Calculated properties

Calculations on Hf-site Sr in monoclinic HfO<sub>2</sub> (net spin moment: 0 μB for charge 0, 1 μB for charge -1, metastable defect configuration for charge -1) with DFT (r2SCAN) (remark: one charge is never the lowest (negative U); the carrier changes its orbital on the way; one vibration describes it poorly; the host also self-traps holes; such barriers missed their lab check, and real ones can be far lower) yield a classical h⁺ capture barrier (CCD curve crossing, q<sub>initial</sub> = -1) of 1.18 eV.